{"compound": "scheelite-type strontium molybdate(VI)", "method": "r²SCAN+rVV10", "E_form [eV per atom]": -2.81, "measured": "formation enthalpy = -370 kcal/mol, or -2.67 eV/atom (298 K)"}
{"compound": "Mg6WN8Se", "space_group": "No. 6", "method": "r2SCAN", "E_form [eV per atom]": -0.78}
{"compound": "MnFeSn4 intermetallic", "space_group": "No. 97", "method": "r²SCAN+rVV10", "E_form [eV per atom]": 0.02}
{"compound": "vacancy-ordered double perovskite rubidium chloroplatinate", "space_group": "No. 225", "method": "HSE06", "E_form [eV per atom]": -1.36, "measured": "formation enthalpy = -1245.6 kJ/mol (298 K)"}
{"compound": "lithium scandium oxide LiSc3O4", "space_group": "No. 221", "method": "r2SCAN", "E_form [eV per atom]": -3.21}
{"compound": "CuAlSeS", "space_group": "No. 24", "method": "r²SCANh", "E_form [eV per atom]": -0.91}
{"compound": "strontium yttrium oxide Sr5YO6", "space_group": "No. 12", "method": "r2SCAN", "E_form [eV per atom]": -2.98}
{"compound": "Tm3MgIr4 intermetallic", "space_group": "No. 166", "method": "r2SCAN", "E_form [eV per atom]": -0.87}
{"compound": "Zr2Co2In", "space_group": "P4/mbm", "method": "r2SCAN", "E_form [eV per atom]": -0.35}
{"compound": "ordered SrHf0.75Ti0.25O3", "space_group": "No. 2", "method": "PBE0", "E_form [eV per atom]": -3.42}
{"compound": "cesium niobium fluoride Cs2NbF6", "space_group": "No. 164", "method": "r2SCAN", "E_form [eV per atom]": -3.28}
{"compound": "TiTa4W3 intermetallic", "space_group": "No. 123", "method": "r2SCAN", "E_form [eV per atom]": -0.03}